First-principles data

- Ta3ZrC4 [Pmmm]: PET-MAD-S 1.6 (machine-learned potential) bulk modulus B0 245 GPa
- BaNiZnF6 [P312]: PBEsol volume per atom 15 A^3/atom
- Fe3Ge [Fm-3m], +2% biaxial strain in the (110) plane: PBEsol+DMFT maximum long-time d-shell magnetic moment in the paramagnetic phase 2.418 Bohr magnetons, highest instantaneous on-site magnetic moment of the d electrons 2.657 Bohr magnetons
- Nb3VO10 [P1]: PBEsol mean nearest-neighbor distance dNN(Nb) 1.746 Å
- Ca2Al3 [Immm]: HSE06 electronic density of states near the Fermi level (within about 0.2 eV) 0.468 states/eV per atom
- In4AsP3 [Cm]: SevenNet-0 (machine-learned potential) bulk modulus B0 54 GPa
- Cs2KAt3 [P-3m1]: r2SCAN effective mass of electrons 0.30 m0
- CaMg5As4 [P-3m1]: LDA calculated band-gap energy 0.9 eV
- Ru2Al3 [I4/mmm]: r2SCAN (remark: without LO-TO splitting) ω_max(Γ) 417 cm⁻¹
- double perovskite LiLa2TaO6: PBEsol enthalpy of formation -3.2 eV per atom
- FeCu4S4 [I-42m], at 4.5 GPa: HSE06 calculated band-gap energy 0.0 eV
- TaNiCoCu3 [R3m]: r2SCAN+rVV10 electronic density of states near the Fermi level (within about 0.4 eV) 0.697 states/eV per atom, mixing enthalpy with respect to F-43m TaNiCu4 and F-43m TaNiCo4 71.92 meV atom⁻¹
- Cs2SiAsP [Ima2]: GW (G0W0@r2SCAN) calculated band-gap energy 2.3 eV
- Lu2S2Te [Immm]: r2SCAN volume per atom 28 A^3/atom
- CsZnGaF6 [P312]: LDA enthalpy of formation -2.8 eV per atom
- Mg4IrCuSn2 [P-6m2]: MS-PBEl enthalpy of formation -0.3 eV per atom
- Ba2SnGeO6 [P2_1]: r2SCAN+D3(BJ)-ATM effective mass of electrons 0.45 m0
- Mo2Si [P-3m1]: SevenNet-l3i5 (machine-learned potential) enthalpy of formation -0.2 eV per atom
- AgGa2AsTe2 [I-4m2]: r2SCAN (remark: doubtful: the gap is so narrow that the bands may be inverted) effective mass of electrons 0.04 m0
- Sn2SiGe2 [Imm2]: GFN1-xTB (tight binding) volume per atom 27 A^3/atom
- Na2PtS2 [Immm]: r2SCAN+SOC volume per atom 20 A^3/atom
- LiMgZn3Al [R3m]: PBEsol (remark: doubtful) electronic density of states near the Fermi level (within about 0.4 eV) 0.249 states/eV per atom
- Cd2Zn3S3Se2 [Imm2], +3% biaxial strain in the (010) plane: r2SCAN+D3(BJ)-ATM energy difference ΔE with respect to the unstrained lattice 14.67 meV atom⁻¹, average in-plane stress (tensile positive) 3.400 GPa
- ZnO [F-43m], +4.5% uniaxial strain along [001]: HSE12s calculated band-gap energy 2.7 eV [measured: unstrained ZnO (zinc blende, F-43m): band gap = 3.27 eV]
- Ti4AsSiN2 [P-6m2]: r2SCAN phonon-limited basal-plane resistivity at 300 K 22.89 μΩ-cm, phonon resistivity ρph parallel to c at T = 300 K 51.61 μΩ-cm, electron-phonon coupling strength λ 0.387, electron MFP at 300 K 5.574 nm
- YIn2AlN4 [Pmm2]: TPSS calculated band-gap energy 0.8 eV
- L12 PtNi3, +0.5% biaxial strain in the (001) plane: PBEsol+DMFT maximum long-time d-shell magnetic moment in the paramagnetic phase 0.336 Bohr magnetons, highest instantaneous on-site magnetic moment of the d electrons 1.057 Bohr magnetons, quasiparticle mass renormalization 2.022
- Ag2ZnSiS2Te2 [C2]: HSE06 average of the 4 shortest interatomic distances from the Ag site 2.691 Å
- zinc-blende AlAs [F-43m], +3% uniaxial strain along [110], other dimensions held: PBEsol static dielectric constant 12 [measured: unstrained AlAs (zincblende, F-43m): static permittivity = 10.1 (300 K)]
- CaLaPdCu [F-43m]: PBEsol bulk modulus B0 64 GPa
- dititanium nitride [R-3m]: r2SCAN ρ_calc 4.874 g/cc, average nearest-neighbor distance 2.071 Å, length of lattice vector a 3.009 Å, unit-cell parameter c 14.30 Å, average of the 3 shortest interatomic distances from the Ti site 2.071 Å [measured: Ti2N (P42/mnm): density = 4.91 g/cm³ (X-ray density)]
- dizinc titanate [Imma]: HSE06 calculated band-gap energy 3.3 eV [measured: Zn2TiO4 (cubic inverse spinel, Fd-3m): optical gap = 3.56 eV (direct Tauc plot, phase assigned within multiphase powder, diffuse reflectance Tauc plot)]